Computed values

With ωB97M-V//r²SCAN+rVV10, we obtain for tetrakis(dimethylamido)hafnium adsorbed on a full inhibitor layer of butylphosphonic acid (bound by BuPO3H2 + OH* → PC4H10O3* + H2O; 4.5 per nm²), less one molecule per cell, on hydroxylated m-ZrO2(-111) with 4.5 × 10¹⁴ bridging OH/cm² (simulation cell cross-section 1.33 nm²) (remark: not checked against measurements; the reference layer relaxed to a lower form) a ΔE_ads for the molecularly adsorbed state (negative = stable) of -0.92 eV.
With optB88-vdW//r²SCAN+rVV10, we obtain for HfCl4 adsorbed on a full inhibitor layer of butylphosphonic acid (bound by BuPO3H2 → PC4H10O3* + H*; 3.8 per nm²) on clean C54-TiSi2(001) (simulation cell cross-section 1.57 nm²) (remark: not checked against measurements; the slab has a lower form) a ΔE_ads for the molecularly adsorbed state (negative = stable) of -1.41 eV.
With rev-vdW-DF2//r²SCAN+rVV10, we obtain for methoxo(methyl)bis(methylcyclopentadienyl)hafnium adsorbed on bare cubic TaN(100), distorted (simulation cell cross-section 1.54 nm²) (remark: not checked against measurements; a structure isn't fully relaxed; its electronic state is in doubt; the ideal slab's distortion is peculiar to this cell) a ΔE_ads for the molecularly adsorbed state (negative = stable) of -1.80 eV.
With optB88-vdW//r²SCAN+rVV10, we obtain for tetrakis(dimethylamido)hafnium adsorbed on a full inhibitor layer of pyridine (bound by pyridine → C5H4N* + ½ H2; 4.5 per nm²) on TiN (100), bare (simulation cell cross-section 1.78 nm²) (remark: not checked against measurements) a ΔE_ads for the molecularly adsorbed state (negative = stable) of -0.86 eV.
Calculations on TiCl4 adsorbed on a full inhibitor layer of acetylacetone (enol) (bound by Hacac → C5H7O2* + ½ H2; 2.5 per nm²) on pristine Ru(0001) (simulation cell cross-section 1.57 nm²) with r²SCAN+rVV10 (remark: not checked against measurements) yield a ΔE_ads for the molecularly adsorbed state (negative = stable) of -0.81 eV.
Calculations on dicarbonyl(cyclopentadienyl)(ethyl)ruthenium adsorbed on a-HfO2 slab with 6.7 surface OH per nm² (simulation cell cross-section 1.19 nm²) with r²SCAN+rVV10 (remark: not checked against measurements; one patch of a glass that a learned potential made) yield a ΔE_ads for the molecularly adsorbed state (negative = stable) of -1.05 eV.
Calculations on bis(cyclopentadienyl)dihydridomolybdenum adsorbed on a full inhibitor layer of (dimethylamino)trimethylsilane (bound by SiMe3(NMe2) + H* → SiC3H9* + C2H7N; 2.8 per nm²) on a-SiO2 slab with 4.1 surface OH per nm² (simulation cell cross-section 1.45 nm²) with r²SCAN+rVV10 (remark: not checked against measurements; one patch of a glass that a learned potential made; the slab has a lower form) yield a ΔE_ads for the molecularly adsorbed state (negative = stable) of -0.59 eV.
Calculations on bis(ethylbenzene)molybdenum adsorbed on a full inhibitor layer of (dimethylamino)trimethylsilane (bound by SiMe3(NMe2) → SiC5H14N* + ½ H2; 2.0 per nm²) on pristine Mo(110) (simulation cell cross-section 1.54 nm²) with optB88-vdW//r²SCAN+rVV10 (remark: not checked against measurements; a structure isn't fully relaxed) yield a ΔE_ads for the molecularly adsorbed state (negative = stable) of -0.94 eV.
With rev-vdW-DF2//r²SCAN+rVV10, we obtain for MoO2Cl2 adsorbed on a full inhibitor layer of butylamine (bound by BuNH2 + OH* → C4H10N* + H2O; 3.6 per nm²) on a-Al2O3 slab with 7.2 surface OH per nm² (simulation cell cross-section 1.11 nm²) (remark: not checked against measurements; one patch of a glass that a learned potential made; the slab has a lower form) a ΔE_ads for the molecularly adsorbed state (negative = stable) of -0.77 eV.
Calculations on MoCl5 adsorbed on a full inhibitor layer of benzotriazole (bound by benzotriazole → C6H5N3*; 2.0 per nm²), less one molecule per cell, on pristine W(110) (simulation cell cross-section 1.48 nm²) with rev-vdW-DF2//r²SCAN+rVV10 (remark: not checked against measurements) yield a ΔE_ads for the molecularly adsorbed state (negative = stable) of -6.20 eV.
With HSE06-D3(BJ)//r²SCAN+rVV10, we obtain for MoO2Cl2 adsorbed on a full inhibitor layer of trimethoxy(propyl)silane (bound by Si(nPr)(OMe)3 + H* → SiC5H13O2* + CH4O; 2.0 per nm²) on a-TiO2 slab with 4.1 surface OH per nm² (simulation cell cross-section 1.46 nm²) (remark: not checked against measurements; one patch of a glass that a learned potential made) a ΔE_ads for the molecularly adsorbed state (negative = stable) of -1.60 eV.
Calculations on HfCl4 adsorbed on a full inhibitor layer of 1,2,4-triazole (bound by triazole + NH2* → C2H2N3* + NH3; 3.4 per nm²), less one molecule per cell, on amorphous Si3N4 with 4.3 NH2 and 4.3 NH per nm² (1.16 nm² cell) with r²SCAN+rVV10 (remark: not checked against measurements; one patch of a glass that a learned potential made; the slab has a lower form) yield a ΔE_ads for the molecularly adsorbed state (negative = stable) of -2.06 eV.
Calculations on MoO2Cl2 adsorbed on a full inhibitor layer of (dimethylamino)trimethylsilane (bound by SiMe3(NMe2) + H* → SiC3H9* + C2H7N; 3.9 per nm²) on a-Ta2O5 slab with 4.7 surface OH per nm² (simulation cell cross-section 1.27 nm²) with r²SCAN+rVV10 (remark: not checked against measurements; one patch of a glass that a learned potential made; the slab has a lower form) yield a ΔE_ads for the molecularly adsorbed state (negative = stable) of -0.40 eV.
With r²SCAN+rVV10, we obtain for 1,2-ethanedithiol adsorbed on pristine Cu(111) (simulation cell cross-section 0.88 nm²) a ΔE_ads for the molecularly adsorbed state (negative = stable) of -1.23 eV.
Calculations on (tert-butyl)phosphine adsorbed on clean p(2×2)-reconstructed Si(100) surface with asymmetric dimers (simulation cell cross-section 1.18 nm²) with r²SCAN+rVV10 yield a ΔE_ads for the molecularly adsorbed state (negative = stable) of -1.79 eV.
With r²SCAN+rVV10, we obtain for pyridine adsorbed on disordered RuO2/Ru(0001) with 3.8 OH nm⁻², a stand-in for ruthenium's native oxide (simulation cell cross-section 1.57 nm²) (remark: not checked against measurements; includes a rearrangement of the surface; one patch of a glass that a learned potential made) a ΔE_ads for the molecularly adsorbed state (negative = stable) of -1.71 eV.
With rev-vdW-DF2//r²SCAN+rVV10, we obtain for tetrakis(dimethylamido)hafnium adsorbed on a full inhibitor layer of aniline (bound by aniline + OH* → C6H6N* + H2O; 4.2 per nm²), less one molecule per cell, on Cu2O(100) with bridging OH at an areal density of 5.6/nm², standing in for copper's native oxide (simulation cell cross-section 1.43 nm²) (remark: not checked against measurements) a ΔE_ads for the molecularly adsorbed state (negative = stable) of -0.77 eV.